{"formula": "amorphous Si3N4 with 4.3 NH2 and 4.3 NH per nm²", "case": "reaction [C6H5S]* + HfCl4 → Cl* + [C6H5S]HfCl3 at a full inhibitor layer of benzenethiol (bound by PhSH + NH2* → C6H5S* + NH3; 3.4 per nm²), 1.16 nm² cell, gas at 10 Pa", "xc": "transition-state theory on rev-vdW-DF2//r2SCAN+rVV10", "remark": "not checked against measurements; its edge-sharing tetrahedra may be unusually reactive; one patch of a glass that a learned potential made; the slab has a lower form; with estimated vibrations", "log10 of the net rate per site in s⁻¹ at 150 °C, ignoring competing reactions": -22.0, "log10 of the net rate per site in s⁻¹ at 250 °C, ignoring competing reactions": -18.1, "log10 of the net rate per site in s⁻¹ at 350 °C, ignoring competing reactions": -15.5}
{"formula": "surface product of (t-BuN)2Mo(NMe2)2 + O-H* → O-Mo(N-t-Bu)2(NMe2)* + NHMe2 on a-SiO2 with 4.1 OH sites per square nanometer", "case": "reaction Mo(NtBu)2(NMe2)* + H2 → MoH(NtBu)2* + HNMe2, 1.45 nm² cell, gas at 10 Pa", "xc": "transition-state theory on optB88-vdW//r2SCAN+rVV10", "remark": "not checked against measurements; one patch of a glass that a learned potential made; the slab has a lower form", "log10 of the net rate per site in s⁻¹ at 150 °C, ignoring competing reactions": -12.1, "log10 of the net rate per site in s⁻¹ at 250 °C, ignoring competing reactions": -9.3, "log10 of the net rate per site in s⁻¹ at 350 °C, ignoring competing reactions": -7.4, "log10 of the net rate per site in s⁻¹ at 450 °C, ignoring competing reactions": -6.0}